Computed values

At the r2SCAN+rVV10 level, the band of the Si-O stretch of OH bonded to Si (mixed with the motion of the slab's own bonds; 2 modes per cell) at the reacting site after the step O-H* + BCl3 → O-BCl2* + HCl on low-cristobalite SiO2(101) (single-silanol coverage: 4.9 nm⁻²) (cell area 1.6 nm²) (remark: the product may have lower forms) shows a d_avg of the bonds involved in the stretching mode of 1.621 Å, a k∥ (Cartesian, interatomic, along the bond) of 27.5 eV/Å² and a contribution of the assigned motion to the band of 71 %.
According to rev-vdW-DF2, the band of the C-N stretch of N bonded to C and Mo (mixed with the rock of CH3 bonded to C; skeletal bend at C bonded to three C and N; the lower in wavenumber of 2 such; one mode per cell) at the reacting site after the step N-H* + Mo(NtBu)2(NMe2)2 → N-Mo(NtBu)2(NMe2)* + HNMe2 on β-Si3N4(0001) surface terminated with 6.0 NH2 and 6.0 NH per nm² (cell area 1.5 nm²) (remark: the product may have lower forms) has a d_avg of the bonds involved in the stretching mode of 1.457 Å.